DFT results

| formula | space group | method | result |
|---|---|---|---|
| tetragonal MnAg2Au9 | #123 | r2SCAN meta-GGA | mean Mn Bader volume 11.1 Å3; mean Ag Bader volume 15.2 Å3; mean Au Bader volume 18.4 Å3 |
| La2AuGaTe5 | Cmc21 | r2SCAN+rVV10 | mean La Bader volume 23.3 Å3; mean Au Bader volume 25.6 Å3; mean Ga Bader volume 17.1 Å3; mean Te Bader volume 37.8 Å3 |